Simulation summary

m-zirconium dioxide, complex of O-site Cl and Zr-site Y, charge -1, spin 1/2, on the O site with 3 Zr at a mean 2.09 Å, about C1 symmetry, nucleus: Zr with 7 O at 2.06 to 2.29 Å, 5.56 Å from the atom with the most spin
functional: PBEsol on HSE06 geometries
remark: hardly checked against measurements for such a metal; the orbital term is left out, and may be large; the isotropic part lacks core polarization
axial ⁹¹Zr hyperfine coupling b (A∥ = a + 2b): 0.47 MHz

a-InGaZnO4 slab with a surface OH concentration of 6.9 per nm², reaction O-H* + ZrCp(NMe2)3 → O-Zr(C5H5)(NMe2)2* + HNMe2 (first ligand exchange), computational cell spanning 1.16 nm^2
functional: r2SCAN+rVV10
remark: one patch of a glass that a learned potential made
highest occupied level of the slab (before the step, relative to vacuum): -5.87 eV
lowest unoccupied level of the slab (before the step, relative to vacuum): -4.00 eV
change in the cell's outward dipole (at the transition state, from the surface before the step): 0.35 e Å
Hirshfeld charge of the reacting O atom (at the transition state): -0.37 e

TiAlN2 [I4_1/amd], Ar at a vacancy trap on the N sublattice, Ar environment Al_3Ti_3N_10
functional: r2SCAN
vibrational energy ħω of Ar in the fixed host (lowest of three modes): 29 meV
vibrational energy ħω of Ar in the fixed host (middle of three modes): 35 meV
vibrational energy ħω of Ar in the fixed host (highest of three modes): 42 meV

zinc sulphide [F-43m], Mg_Zn at the Zn core of the 30° Shockley partial dislocation, Burgers vector 1/6⟨112⟩, line along ⟨110⟩, glide plane (111), core structure: glide set, unreconstructed, one defect per 15.2 Å of line
functional: HSE06 on r2SCAN geometries
remark: the same calculation in r2SCAN missed its lab check in Si
binding energy to the dislocation (positive if they attract, charge 0): 0.08 eV

Ta(CH3)2(NH)* → Ta(CH3)2* + NH* on the N-terminated ε-TaN(10-11) surface
functional: rev-vdW-DF2
remark: this method missed its lab check; the saddle has no imaginary mode on a rigid slab
activation barrier from the adsorbed reactant: 0.96 eV

bare, unpassivated (100) TiN, C atom (in C9H24N3Zr; bonded to 2 H, N and C; C-N 1.45 Å, C-C 1.53 Å; one of 2 alike) of the adsorbed product of the step Zr(NEtMe)4 → Zr(NEtMe)3* + NEtMe*, at a coverage of 0.86/nm²
functional: r2SCAN on r2SCAN+rVV10 geometries
remark: the product may have lower forms
Bader charge of C (ground state): 0.42 e
range of the initial-state C 1s shifts over the like atoms (highest less lowest): 0.23 eV

rutile titania [P4_2/mnm], Ti-site Mo, net spin moment: 2 μB for charge 0, 3 μB for charge -1, metastable defect configuration for charge 0
functional: r2SCAN
remark: the carrier changes its orbital on the way; depends on the cell's size; the host also self-traps holes; such barriers missed their lab check, and real ones can be far lower
Marcus capture barrier (hole capture at charge -1): 1.19 eV

fluorinated (111) face of bixbyite-structured Y2O3 carrying 3.1 bridging fluorine atoms per square nanometer, C atom (in C5H7O2; bonded to O and 2 C; one of 2 alike) of reacted acetylacetone (enol) (split into C5H7O2 (on Y) and H (on O)), at a coverage of 0.52/nm²
functional: r2SCAN ΔSCF on r2SCAN+rVV10 geometries
remark: not checked against measurements; other products may be lower; less sure, as electrons probably drifted into a level that the hole pulls down
core-level C 1s binding-energy shift (relative to C bonded to O and 2 C in gaseous Hacac, C-O 1.25 Å, C-C 1.43 to 1.50 Å): -1.03 eV
final-state (screening) part of the C 1s shift (relative to C bonded to O and 2 C in gaseous Hacac, C-O 1.25 Å, C-C 1.43 to 1.50 Å): -1.23 eV

cubic indium(III) phosphide [F-43m], complex of In-site Be and P-site Se, charge 0, C3v symmetry, local vibrational mode: the 3rd highest of 4, in a phonon gap
functional: r2SCAN
remark: less sure, as it changed much with one k-point
share of the mode's kinetic energy (on the defect's Be): 0.44
share of the mode's kinetic energy (on a P 2.23 Å from the defect's Be, the highest in share of 3 such): 0.18
share of the mode's kinetic energy (on a P 2.23 Å from the defect's Be, the 2nd highest in share of 3 such): 0.11
share of the mode's kinetic energy (on a P 2.23 Å from the defect's Be, the 3rd highest in share of 3 such): 0.07
angle of the motion from a ⟨111⟩ direction (for the defect's Be): 7 degrees

nickel disilicide [Fm-3m], randomly distributed substitutional Co on Ni sites, 12.1 defects per 100 lattice sites, i.e. 36% of the Ni sublattice, static lattice, directionally averaged
functional: LDA + Kubo-Greenwood on PBEsol geometries
remark: the extrapolation to zero broadening is over 20% unsure; the cells have too few levels near the Fermi level for a sure extrapolation; unreliable and perhaps mostly an artifact, as the method gives even the perfect crystal a sizable resistivity; functionals differ widely on it
residual resistivity: 4.1 μΩ cm
residual resistivity per defect concentration: 0.34 μΩ cm per % of sites

the gas-phase ligand exchange ReF6 + BCl3 → ReClF5 + BCl2F
functional: transition-state theory with Eckart tunneling on PW6B95-D3(BJ)//ωB97X-D3(BJ)
remark: not checked against measurements; strong spin-orbit coupling is left out
log10 of the rate constant in cm³ molecule⁻¹ s⁻¹ (100 °C, high-pressure limit): -26.5
log10 of the rate constant in cm³ molecule⁻¹ s⁻¹ (200 °C, high-pressure limit): -24.0
log10 of the rate constant in cm³ molecule⁻¹ s⁻¹ (300 °C, high-pressure limit): -22.3
log10 of the rate constant in cm³ molecule⁻¹ s⁻¹ (400 °C, high-pressure limit): -21.1

polar orthorhombic (Pca21) HfO2 with Lu on 6.25% of the cation sites and compensating vacancies on 1.56% of the O sites, (111) film at 0% biaxial strain, one quasi-random Hf30Lu2O63 cell, lowest unconstrained path found for polarization reversal in 32 formula units
functional: r2SCAN+rVV10
volume per cation site (at the transition state): 33.77 Å³
theoretical band gap (at the transition state): 3.9 eV